At the GGA-PBE level, Rb2HfF6 [P-3m1] shows a computed bandgap energy of 7.11 eV.

According to GGA-PBE, Hf₃TiO₈ [P4̄3m] has a computed bandgap energy of 3.45 eV.

According to GGA-PBEsol, BaLaInO4 [I4mm] has a computed bandgap energy of 2.94 eV.

At the BLYP level, Ta₂W₂Mo [I4mm] shows a computed bandgap energy of 0.00 eV.

According to GGA-PBEsol, BaAl2HfO6 [P4/mmm] has a computed bandgap energy of 2.08 eV.

At the GW (G0W0@PBE) level, Ge₂Ga₂O₅ [P3̄m1] (under 1 GPa pressure) shows a computed bandgap energy of 1.02 eV.

According to r²SCAN, a sheet of NbSnS4 has a computed bandgap energy of 0.00 eV.

At the GGA-PBEsol level, C11b Cr₂Al [I4/mmm] (under uniaxial strain of -1% in the [110] direction) shows a computed bandgap energy of 0.00 eV.